Cd-doped rock-salt MgO (2 Cd replacing Mg in 16 formula units) (one quasi-random cell, stress-free, space group Fmmm) was studied in r2SCAN+rVV10 (remark: not checked against measurements), where its oxygen character of the valence-band-edge states equals 0.84, its cadmium character of the valence-band-edge states equals 0.13, its fractional contribution of oxygen to the conduction band edge equals 0.48, its fractional contribution of cadmium to the conduction band edge equals 0.26 and its fractional contribution of magnesium to the conduction band edge equals 0.25.